Calculated properties

We ran r²SCAN on Cu2MgSiSe2Te2 (space group C2) and found that its average distance from the Mg site to its 4 nearest neighbors is 2.703 Å.

When Cd2Mg2SeS3 (space group C2) is calculated with HSE06, the average distance from the Mg site to its 4 nearest neighbors is 2.483 Å.

We ran PBEsol on Mg4Hg2Se2TeS3 (space group C2) and found that its average distance from the Mg site to its 4 nearest neighbors is 2.563 Å.